First-principles data

When YSiF [P4/nmm] is calculated with DFT (r2SCAN), the width of the spectral range with hyperbolic behavior is 0.42 eV, the CIELAB chroma is 10, the color coordinate L* is 78, the a* is 3, the b* color value (+ yellow, − blue) is 9 and the minimum plasma energy over polarizations is 0.95 eV.

We ran r²SCAN+rVV10 on Sn4InSb7 [No. 164] and found that its width of the spectral range with hyperbolic behavior is 0.00 eV, its CIELAB chroma is 0.0, its color coordinate L* is 94, its a* is 0.00, its b* color value (+ yellow, − blue) is 0.0 and its minimum plasma energy over polarizations is 4.63 eV.